Q: What does r²SCAN ΔSCF on HSE06 geometries give for an O atom (bonded to 2 Si at 1.62 to 1.63 Å with an angle of 149°; 2.7 Å from the defect's centre; at the Si0.75Ge0.25/SiO2 interface at the channel's lower face) at a Si dangling bond (backed by two Ge and one O) with added CH3 (charge 0; 1.1 Å into the amorphous SiO2 from the Si0.75Ge0.25/SiO2 interface at the channel's lower face) in a stack of HfO2/SiO2 on Si0.75Ge0.25(001) strained to Si (remark: atoms' shifts narrowly missed their lab check; one small model of the interface; the alloy is an ordered stand-in)?
A: The core-level O 1s binding-energy shift (relative to the mean line inside the amorphous SiO2 on the channel's upper face without the defect) is -1.28 eV.

Task: estimate the r²SCAN+rVV10 result for the reaction Ta-N + CH3OH → Ta-OCH3 + H-N of one molecule with one Ta-N bond in Ta3N5 with an amorphous structure (at one 2.11 Å bond picked for a low transition state, with the attacked Ta bonded to 6 N, and the leaving N to 4 Ta at angles of 95°, 119° and 148° to the bond, with the molecule beside it, before it reacts) (remark: a learned potential made the glass; other bonds change too).
Answer: Bader charge of the attacked Ta 2.65 e, Bader charge of the leaving N -1.48 e, Bader charge of the molecule's O -1.23 e and Bader charge of the transferred H 0.63 e

Task: estimate the r²SCAN ΔSCF on HSE06 geometries result for an O atom (bonded to 2 Si at 1.63 to 1.66 Å with an angle of 131°; 1.5 Å from the defect's centre; 5.4 Å into the amorphous SiO2 from the interface) at interstitial H (charge +1; 4.1 Å into the amorphous SiO2 from the interface) in a stack of amorphous SiO2 film on amorphous InGaZnO4 (remark: atoms' shifts narrowly missed their lab check; one small model of the interface; includes this model's interface dipole).
Answer: core-level O 1s binding-energy shift (relative to the mean line inside the amorphous InGaZnO4 without the defect) 3.11 eV

Q: What does PBEsol ΔSCF on r²SCAN+rVV10 geometries give for a surface O atom (bonded to 2 Hf, and to Hf of the adsorbate; 1.4 Å below the adsorbate-free surface's top heavy atom) beside the adsorbed product of the step O-Hf(NEtMe)3* + H2O → O-Hf(NEtMe)2(OH)* + HNEtMe (earlier: Hf(NEtMe)4 binds at O-H and loses NEtMe as HNEtMe) on amorphous HfO2 with 6.7 OH per nm² (coverage 0.84 per nm²) (remark: its lab check passed, but had no case like this; one small patch, and a learned potential made the glass; the product may have lower forms)?
A: The core-level O 1s binding energy (from the vacuum level of the adsorbate-free surface, calibrated to one measured line) is 534.58 eV and the core-level O 1s binding-energy shift (relative to the substrate's own line) is 0.07 eV.

Q: What does r2SCAN meta-GGA give for an O atom (bonded to 2 In, 1 Ga and 1 Zn; 3.28 Å from the defect) at an O vacancy (charge +2; the missing O was bonded to 1 In, 1 Ga and 2 Zn; nearest metals Zn at 2.2 Å, Ga at 2.3 Å, Zn at 2.4 Å, In at 2.6 Å and Zn at 3.4 Å) in amorphous In-Ga-Zn oxide (In:Ga:Zn = 2:1:3) (remark: such values missed their lab check; a learned potential made the glass)?
A: The quadrupole coupling C_Q of ¹⁷O is 2.42 MHz and the field-gradient asymmetry η is 0.88.

Task: estimate the PBEsol on r²SCAN geometries result for vacancy-assisted scandium migration in NiAl (space group Pm-3m, cubic) (occupying the Ni lattice site, associated with a missing Ni atom) (remark: not checked against measurements; an upper bound; activation energies built on it missed their lab check).
Answer: migration barrier (in all three dimensions) 2.70 eV and top of the highest hop in which the guest moves (above the lowest guest-vacancy pair) 1.05 eV

Q: What does r²SCAN+rVV10 give for an isolated W adatom on strained Ag(111) (in-plane ε_xx = ε_yy = −1.5%) (remark: this method missed its lab check on metal adatoms)?
A: The adsorption energy from the free atom (negative if bound) is -2.288 eV.

Task: estimate the HSE06 hybrid DFT result for the Cd_Ga–O_P center in zinc blende GaP (charge -1, spin 1/2, about C3v symmetry, nucleus: Ga with 1 O at 2.05 Å and 3 P at 2.38 to 2.40 Å, with the most spin, mean of 3 alike) (remark: this charge is never the stable one; probably depends on the cell's size; the isotropic part lacks core polarization).
Answer: isotropic ⁶⁹Ga hyperfine coupling a 651 MHz and axial ⁶⁹Ga hyperfine coupling b (A∥ = a + 2b) 18.0 MHz